RbCuMnBr$_{6}$ (#5) was studied in r2SCAN+U+rVV10, where its volume per atom equals 32.3 Å³/atom.

Within r2SCAN, Sr$_{2}$MgPd$_{4}$Sb$_{3}$ (#115) is found to have a volume per atom of 22.8 Å³/atom.

Zr$_{5}$Co$_{2}$ (#15) was studied in r2SCAN, where its volume per atom equals 19.7 Å³/atom.

Rb3TlF7 (Cm) was studied in r2SCAN, where its volume per atom equals 20.1 Å³/atom.

Within r2SCAN, Mg$_{3}$Pt$_{2}$Sn$_{2}$ (#194) is found to have a volume per atom of 20.1 Å³/atom.

Within r2SCAN+rVV10, Ga$_{2}$GePo (#122) is found to have a volume per atom of 27.5 Å³/atom.

Rb$_{4}$PoO$_{5}$ (#2) was studied in r2SCAN, where its volume per atom equals 20.0 Å³/atom.

La$_{5}$Sn$_{2}$P$_{2}$ (#64) was studied in r2SCAN+rVV10, where its volume per atom equals 29.2 Å³/atom.

Within r2SCAN, Na$_{2}$Sc$_{3}$Cl$_{8}$ (#8) is found to have a volume per atom of 24.2 Å³/atom.

Cs$_{5}$PS$_{4}$Cl$_{2}$ (#38) was studied in r2SCAN+rVV10, where its volume per atom equals 37.8 Å³/atom.

Within r2SCAN+rVV10, RbLiBeI$_{4}$ (#11) is found to have a volume per atom of 35.7 Å³/atom.

NiPtZn (Amm2) was studied in r2SCAN, where its volume per atom equals 13.0 Å³/atom.

Within r2SCAN, MoB$_{2}$O$_{6}$ (#5) is found to have a volume per atom of 10.8 Å³/atom.

Within r2SCAN+U, Na$_{2}$InPuBr$_{8}$ (#10) is found to have a volume per atom of 32.4 Å³/atom.

Within r2SCAN, Ta$_{4}$Ru$_{5}$Ge (#123) is found to have a volume per atom of 15.3 Å³/atom.

Within r2SCAN, AgZn3F8 (Cm) is found to have a volume per atom of 13.3 Å³/atom.